Calculated properties

[GGA-PBEsol] α-cristobalite SiO2(101) with 4.9 single silanols per nm², band of the O-H stretch of weakly hydrogen-bonded OH bonded to Si (the higher in wavenumber of 2 such; 2 modes per cell) at the reacting site after the step O-SiMe3* + AlCl3 → O-AlCl2* + SiMe3Cl (earlier: SiMe3(NMe2) binds at O-H and loses NMe2 as HNMe2), 1.6 nm² cell (remark: not checked against measurements; the product may have lower forms; rough, from few k-points): infrared intensity per cell, sum of the two in-plane polarizations = 660 km/mol
[HSE06 hybrid DFT] monoclinic ZrO2 in P21/c, Cu on Zr's site, net spin 1 μB at charge 0 and 0 μB at charge -1 (remark: the spin is unsure): ΔQ (0/-1) = 2.80 amu^½ Å, largest atomic displacement between the 0 and -1 charge states = 0.22 Å
[HSE06-D3(BJ)//r²SCAN+rVV10] (011̄2) InF₃, reaction In(acnac)* + F* + Hacnac(g) → In(acnac)2* + HF(g) (acnac = 4-iminopent-2-en-2-olate) at a top In atom (originally bonded to 6 F), A = 1.17 nm² per surface cell (remark: not checked against measurements; a state may be metastable; crowded by its periodic images): reaction energy of the ligand's uptake = -0.16 eV
[HSE06 hybrid DFT] monoclinic HfO2 in P21/c, Ba on Hf's site next to interstitial H, net spin 1 μB at charge 0 and 0 μB at charge -1, in a metastable form at charge -1 (remark: one charge is never the lowest (negative U)): ΔQ (0/-1) = 5.01 amu^½ Å, largest atomic displacement between the 0 and -1 charge states = 0.30 Å
[r2SCAN meta-GGA] amorphous In-Zn oxide (In:Zn = 1:2), O atom (bonded to 1 In and 3 Zn; 3.67 Å from the defect) at an O vacancy holding one H (charge +1; as H on metal; the missing O was bonded to 1 In and 3 Zn; nearest metals Zn at 1.9 Å, Zn at 1.9 Å, In at 2.4 Å, Zn at 2.8 Å and In at 3.0 Å) (remark: not checked against measurements; a learned potential made the glass; includes a lasting rearrangement of the glass; without the cell's charged background, about 0.2 eV higher per unit of positive charge; with the core hole its sign may differ): initial-state O 1s core-level binding energy shift relative to the O average in the defect-free film = -0.12 eV, defect-induced initial-state shift in the O 1s binding energy of the same atom = -0.14 eV
[GGA-PBEsol] Ta,N-codoped polar orthorhombic ZrO₂ (Pca2₁) with Ta on 6.25% of cation sites and N on 3.12% of anion sites, zero pressure, single Zr₃₀Ta₂O₆₂N₂ SQS realization, uniform (no nucleation or domain walls) switching via Pbcm with through-plane O displacement past the cations (remark: not checked against measurements): polarization reversal barrier = 134.2 meV per formula unit, energy offset of the reversed-polarization state from the starting state, without dopant migration = 5.3 meV per formula unit, c-axis spontaneous polarization, half the polarization change on switching = 66.3 μC/cm²
[r²SCAN+SOC + Boltzmann transport] Nb₃B₄ in Immm, No. 71 (remark: the same calculation in r2SCAN missed its lab check): phonon-limited electrical resistivity along a at 295 K = 8.00 μΩ·cm, phonon-limited electrical resistivity along b at 295 K = 10.5 μΩ·cm, ρ_ph along the c axis at 295 K = 11.5 μΩ·cm, direction-averaged phonon-limited resistivity at 295 K = 9.77 μΩ·cm
[r2SCAN meta-GGA] cubic BAs in F-43m, As on B's site next to Si on B's site, charge -1 (remark: such values missed their lab check, which had only other elements; one k-point can split like atoms by about 0.3 eV): ΔE_B(B 1s) relative to the perfect crystal (initial state, mean of 2 atoms 3.0 Å from the defect centre) = -0.26 eV, ΔE_B(B 1s) relative to the perfect crystal (initial state, mean of 2 atoms 3.2 Å from the defect centre) = -0.41 eV, initial-state chemical shift of the boron 1s binding energy for one atom 3.7 Å from the centre of the defect, referenced to the perfect lattice = -0.17 eV, initial-state chemical shift of the boron 1s binding energy for one atom 3.8 Å from the centre of the defect, referenced to the perfect lattice = -0.15 eV, initial-state chemical shift of the boron 1s binding energy for one atom 3.9 Å from the centre of the defect, referenced to the perfect lattice = -0.22 eV, ΔE_B(B 1s) relative to the perfect crystal (initial state, mean of 2 atoms 4.7 Å from the defect centre) = -0.40 eV